First-principles data

crystal & system & theory & remark & quadrupole coupling C_Q of ¹⁷O [MHz] \\
\hline
a-InGaZnO4 model prepared by cooling at 3 K/ps & O atom (bonded to 1 In, 1 Ga and 1 Zn at 1.80 to 2.16 Å), defect-free, quenched sample 1 & LAK on r²SCAN geometries & such values missed their lab check; a learned potential made the glass & 4.37 \\